## Rh(111) (clean surface), surface Rh atom (bonded to 9 Rh, and to O of the adsorbate; 0.1 Å above the adsorbate-free surface's top heavy atom) beside intact adsorbed H2O, adsorbate coverage of 1.01 per nm²
r2SCAN ΔSCF on r2SCAN+rVV10 geometries results
Rh 3d5/2 BE (vs. E_F, one-point calibration to experiment): 307.02 eV
Rh 3d5/2 chemical shift referenced to the substrate's own Rh 3d5/2 line: -0.20 eV
initial-state contribution to the Rh 3d5/2 core-level shift relative to the substrate peak: -0.26 eV
Rh 3d5/2 final-state shift vs. the substrate line: 0.06 eV